{"formula": "GaAlO3 (0001)", "sg": "R-3, no. 148", "case": "thickness t = 4.4 Å", "xc": "PET-MAD-S 1.6+D3(BJ) (machine-learned potential)", "surface energy σ [J m⁻²]": 1.5}